Computed values

ScCr5 (C2/m)
functional: r2SCAN meta-GGA
average Cr-site bond length (first coordination sphere): 2.689 angstrom